First-principles data

1. amorphous oxide with a metal composition of In:Ga:Zn = 4:1:1, Zn atom (bonded to 4 O; 3.50 Å from the defect) at an O vacancy holding two H (charge +2; as one H on metal and a hydroxyl; the missing O was bonded to 3 In; nearest metals In at 2.1 Å, In at 2.1 Å, In at 2.2 Å, In at 3.0 Å and In at 3.5 Å): r2SCAN (remark: not checked against measurements; a learned potential made the glass; the structure isn't a minimum in HSE06; without the cell's charged background, about 0.2 eV higher per unit of positive charge; with the core hole its sign may differ) initial-state Zn 1s binding-energy shift (relative to its element's mean in the defect-free film) 0.14 eV, initial-state Zn 1s binding-energy shift (relative to the same atom without the defect) 0.02 eV
2. amorphous InZnO_x (In/Zn = 1/3), Zn atom (bonded to 4 O; 2.91 Å from the defect) at interstitial H (charge -1; as a hydroxyl; nearest metals Zn at 2.3 Å, Zn at 2.5 Å, Zn at 2.7 Å, In at 2.7 Å and In at 2.7 Å): r2SCAN (remark: not checked against measurements; a learned potential made the glass; it may ionize in a larger cell; metals trap two of the electrons, and in HSE06 such forms are almost never as stable as charge +1; without the cell's charged background, about 0.2 eV higher per unit of positive charge; with the core hole its sign may differ) initial-state Zn 1s binding-energy shift (relative to its element's mean in the defect-free film) 0.11 eV, initial-state Zn 1s binding-energy shift (relative to the same atom without the defect) -0.30 eV
3. amorphous oxide with a metal composition of In:Ga:Zn = 1:1:4, Zn atom (bonded to 4 O; 3.58 Å from the defect) at interstitial H (charge -1; as a hydroxyl; nearest metals Zn at 2.5 Å, Zn at 2.7 Å, Zn at 2.8 Å, Zn at 2.8 Å and Ga at 3.0 Å): r2SCAN (remark: not checked against measurements; a learned potential made the glass; metals trap two of the electrons, and in HSE06 such forms are almost never as stable as charge +1; without the cell's charged background, about 0.2 eV higher per unit of positive charge; with the core hole its sign may differ) initial-state Zn 1s binding-energy shift (relative to its element's mean in the defect-free film) 0.25 eV, initial-state Zn 1s binding-energy shift (relative to the same atom without the defect) 0.11 eV
4. amorphous GaZnO_x (Ga/Zn = 1/5), Zn atom (bonded to 3 O; to 4 O without the defect; 2.53 Å from the defect) at an O vacancy with one H 2.3 Å away (charge -1; as H on metal; the missing O was bonded to 2 Ga and 1 Zn; the metals nearest to the vacant site are Ga at 1.6 Å, Ga at 1.8 Å, Zn at 2.5 Å, Zn at 2.9 Å and Zn at 3.3 Å): r2SCAN (remark: not checked against measurements; a learned potential made the glass; metals trap two of the electrons, and in HSE06 such forms are almost never as stable as charge +1; without the cell's charged background, about 0.2 eV higher per unit of positive charge; with the core hole its sign may differ) initial-state Zn 1s binding-energy shift (relative to its element's mean in the defect-free film) 0.80 eV, initial-state Zn 1s binding-energy shift (relative to the same atom without the defect) 0.88 eV
5. amorphous oxide with a metal composition of In:Ga:Zn = 2:1:3, Zn atom (bonded to 5 O; 3.39 Å from the defect) at an O vacancy holding one H (charge +1; as H on metal; the missing O was bonded to 2 In and 1 Ga; nearest metals In at 2.1 Å, In at 2.3 Å, Ga at 2.7 Å, Zn at 3.0 Å and Ga at 3.2 Å): r2SCAN (remark: not checked against measurements; a learned potential made the glass; includes a lasting rearrangement of the glass; without the cell's charged background, about 0.2 eV higher per unit of positive charge; with the core hole its sign may differ) initial-state Zn 1s binding-energy shift (relative to its element's mean in the defect-free film) -0.51 eV, initial-state Zn 1s binding-energy shift (relative to the same atom without the defect) 0.06 eV
6. amorphous In-Zn oxide (In:Zn = 1:5), Zn atom (with a share of the trapped electrons; neighbours O at 1.96 and 2.02 Å; H at 1.76 Å; nearest metal Zn at 2.51 Å; 1.71 Å from the defect) at an O vacancy with one H 2.7 Å away (charge -1; as H on metal; the missing O was bonded to 4 Zn; the metals nearest to the vacant site are Zn at 1.6 Å, Zn at 1.7 Å, Zn at 1.7 Å, Zn at 2.8 Å and Zn at 3.1 Å): r2SCAN (remark: not checked against measurements; a learned potential made the glass; metals trap two of the electrons, and in HSE06 such forms are almost never as stable as charge +1; without the cell's charged background, about 0.2 eV higher per unit of positive charge; with the core hole its sign may differ) initial-state Zn 1s binding-energy shift (relative to its element's mean in the defect-free film) 1.25 eV, initial-state Zn 1s binding-energy shift (relative to the same atom without the defect) 0.92 eV
7. amorphous In-Ga-Zn oxide (In:Ga:Zn = 1:3:6), Zn atom (bonded to 4 O; to 5 O without the defect; 3.09 Å from the defect) at an O vacancy (charge +2; the missing O was bonded to 1 In and 3 Zn; nearest metals Zn at 2.0 Å, Zn at 2.0 Å, In at 2.4 Å, Zn at 2.5 Å and Zn at 2.9 Å): r2SCAN (remark: not checked against measurements; a learned potential made the glass; without the cell's charged background, about 0.2 eV higher per unit of positive charge; with the core hole its sign may differ) initial-state Zn 1s binding-energy shift (relative to its element's mean in the defect-free film) 0.32 eV, initial-state Zn 1s binding-energy shift (relative to the same atom without the defect) 0.12 eV
8. amorphous oxide with a metal composition of In:Ga:Zn = 2:3:1, Zn atom (bonded to 4 O; 3.90 Å from the defect) at interstitial H (charge -1; as a hydroxyl; nearest metals Ga at 2.4 Å, Ga at 2.5 Å, In at 2.6 Å, Ga at 2.8 Å and In at 3.2 Å): r2SCAN (remark: not checked against measurements; a learned potential made the glass; the structure isn't a minimum in HSE06; metals trap two of the electrons, and in HSE06 such forms are almost never as stable as charge +1; without the cell's charged background, about 0.2 eV higher per unit of positive charge; with the core hole its sign may differ) initial-state Zn 1s binding-energy shift (relative to its element's mean in the defect-free film) -0.18 eV, initial-state Zn 1s binding-energy shift (relative to the same atom without the defect) -0.02 eV